First-principles data

Q: What does HISS give for a sheet of GaSF (Pnnm) (1 layer)?
A: The me* is 0.35 m0.

Task: estimate the rVV10 result for Mo2SSe2Te (C2/m).
Answer: me* 0.83 m0

Task: estimate the rVV10 result for a two-dimensional (2D) nanosheet of Sr2SnI6 (C2/m) (1 layer).
Answer: me* 0.50 m0

Q: What does rVV10 give for Re2SSeTe2 (P-1) (remark: doubtful)?
A: The me* is 1.39 m0.

Task: estimate the PBEsol result for Y4Ag4Se3STe4 (Pm) (remark: doubtful).
Answer: me* 0.63 m0

Q: What does vdW-DF2 give for a two-dimensional (2D) nanosheet of In2TeSe (P63mc) (2 layers) (remark: doubtful: the gap is so narrow that the bands may be inverted)?
A: The me* is 0.13 m0.

Q: What does TM give for a two-dimensional (2D) nanosheet of InSbSe3 (Cmc21) (2 layers)?
A: The me* is 0.31 m0.

Q: What does PBEsol give for Zn6S2TeSe3 (P1)?
A: The me* is 0.11 m0.

Task: estimate the LDA result for MgCdSeTe (R3m).
Answer: me* 0.11 m0

Q: What does TASK give for SbNS (P21/c) (remark: doubtful)?
A: The me* is 0.72 m0.

Task: estimate the HSEsol result for boron monoselenide (BSe) (P-3m1).
Answer: me* 0.34 m0

Task: estimate the PBEsol result for Ca2Li8AsP3 (Pm) (remark: doubtful).
Answer: me* 0.41 m0

Q: What does r2SCAN give for Ba5SSe4 (Immm) (remark: doubtful)?
A: The me* is 0.43 m0.

Q: What does r2SCAN give for YRhZn3Cd (R3m) (remark: doubtful: the gap is so narrow that the bands may be inverted)?
A: The me* is 0.65 m0.

Task: estimate the r2SCAN result for In5SbP2S3 (Pmm2).
Answer: me* 0.11 m0

Task: estimate the PBEsol result for SnSbO2Cl (Cmcm).
Answer: me* 0.30 m0

Q: What does rVV10 give for a two-dimensional (2D) nanosheet of SnGeS2Se2 (P21/m) (3 layers) (remark: doubtful: the gap is so narrow that the bands may be inverted)?
A: The me* is 0.23 m0.

Task: estimate the rVV10 result for HfPt2S2Se4 (C2/m) (remark: doubtful).
Answer: me* 0.64 m0

Q: What does r2SCAN give for Y4N2Te3 (C2/m)?
A: The me* is 0.56 m0.

Q: What does vdW-DF-cx give for strontium zinc oxide (SrZnO2) (Pna21)?
A: The me* is 0.34 m0.

Q: What does r2SCAN give for BaPb4Te2S3 (Imm2)?
A: The me* is 0.25 m0.

Q: What does PBEsol give for Cd4MgS3Se2 (Cm)?
A: The me* is 0.12 m0.

Q: What does r2SCAN give for Ag2CdSnTe2SSe (P1) (remark: doubtful: the gap is so narrow that the bands may be inverted)?
A: The me* is 0.06 m0.

Q: What does r2SCAN+D3(BJ) give for ScClI2 (C2/m) (remark: doubtful)?
A: The me* is 1.56 m0.